cubic Rh2Mg3H12 (Pn-3, cubic) was studied in DFT (r2SCAN), where its average E_des (full H2 desorption) equals 0.55 eV per molecule and its total mass fraction releasable as H2 equals 4.16 %.